Computed values

[CAM-B3LYP] Ca2NiPdO6 [R-3], R-3 order with 100% unlike pairs (remark: doubtful: it includes the strain energy of another functional's geometry): energy relative to the R3 order = 1.545 meV/atom
[PET-OMat-S (machine-learned potential)] triclinic As3SeS2Cl3 [P1, no. 1], P1 ordering, 53% unlike pairs (remark: doubtful: it includes the strain energy of another functional's geometry): energy relative to the R3 order = -7.581 meV/atom